Computed values

r2SCAN+rVV10 run on ordered Hg₂AsBr₀.₅Cl₀.₅ [Pmma] finished: formation energy = -0.3 eV per atom
DFT-r2SCAN run on AgBr [Cmmm] finished: formation energy = -0.4 eV per atom; vs observed: AgBr (cubic, Fm-3m): formation enthalpy -99.5 kJ/mol, or -0.516 eV/atom (293 K)
r2SCAN+rVV10 run on NASICON-type LTP finished: formation energy = -2.8 eV per atom
DFT-r2SCAN run on Ti₃Ni₅P₄ [Pm] finished: formation energy = -1.0 eV per atom
r2SCAN+rVV10 run on C15 YPt₂ finished: formation energy = -1.2 eV per atom
r2SCAN+rVV10 run on Na₅Co₂Al₃O₁₀ [C2/m] finished: formation energy = -2.4 eV per atom
DFT-r2SCAN run on potassium hexafluoroplumbate(IV) [P3̄m1] finished: formation energy = -2.6 eV per atom
DFT-HSE06 run on anglesite (plumbous sulfate) [Pnma] finished: formation energy = -1.5 eV per atom; vs observed: formation enthalpy -919.94 kJ/mol (anglesite, 298 K)
r2SCAN+rVV10 run on InGe₂Se₂Br₃ [R3m] finished: formation energy = -0.5 eV per atom
r2SCAN+rVV10 run on TlCrSe₂ [R3̄m] finished: formation energy = -0.7 eV per atom
DFT-r2SCAN run on Li₃ReO₅ [P2₁] finished: formation energy = -2.0 eV per atom
DFT-r2SCAN run on diboron trioxide [Fdd2] finished: formation energy = -2.5 eV per atom; vs observed: B2O3 (phase not stated): formation enthalpy -303.64 kcal/mol (298 K, crystalline, not glass)
r2SCAN+rVV10 run on NaAlSiO₄ [Pca2₁] finished: formation energy = -3.0 eV per atom; vs observed: NaAlSiO4 (nepheline, P63): formation enthalpy -490.9 kcal/mol (298 K)
optB86b-vdW run on Li₂HfN₂ [P3̄m1] finished: formation energy = -1.3 eV per atom
r2SCAN+rVV10 run on CuCd₂GaTe₄ [I4̄2m] finished: formation energy = -0.4 eV per atom
r2SCAN+rVV10 run on Rb₂PbO₂ [P1̄] finished: formation energy = -1.4 eV per atom
r2SCAN+rVV10 run on MgIn2Se2S2 [R-3m] finished: formation energy = -1.0 eV per atom
HSE06+D3 run on HgBeF₂ [Fd3̄m] finished: formation energy = -2.3 eV per atom
DFT-r2SCAN run on V2Re2OsSi [P-3m1] finished: formation energy = -0.4 eV per atom
DFT-PBEsol run on LaY [I4₁/amd] finished: formation energy = 0.0 eV per atom
DFT-r2SCAN run on ZnBeCl4 [I-4] finished: formation energy = -1.5 eV per atom
r2SCAN+rVV10 run on inverse perovskite Nd₃PbN finished: formation energy = -1.1 eV per atom
r2SCAN+rVV10 run on InI₂Cl [I4/mmm] finished: formation energy = -0.7 eV per atom
DFT-r2SCAN run on NaCl-type lanthanum monoselenide finished: formation energy = -2.3 eV per atom; vs observed: formation enthalpy -398.5 kJ/mol, or -2.0651 eV/atom (298 K)
DFT-r2SCAN run on trisodium niobate [C2] finished: formation energy = -2.3 eV per atom
DFT-r2SCAN run on K₂Rh₃S₆ [P3̄1m] finished: formation energy = -0.8 eV per atom
DFT-r2SCAN run on Mg₃AuCd₃Ga₂ [P6̄2m] finished: formation energy = -0.2 eV per atom
DFT-HSE06 run on SrMg₂N₂ [P3̄m1] finished: formation energy = -0.7 eV per atom
DFT-r2SCAN run on B2 MgAu [Pm-3m] finished: formation energy = -0.6 eV per atom
r2SCAN+rVV10 run on La₂Ni₂I [Cmcm] finished: formation energy = -0.8 eV per atom
DFT-r2SCAN run on Ac₂OsTe [Fm3̄m] finished: formation energy = -0.3 eV per atom
r2SCAN+rVV10 run on Cs₃Pt₂Ge₂Cl [Cmcm] finished: formation energy = -0.9 eV per atom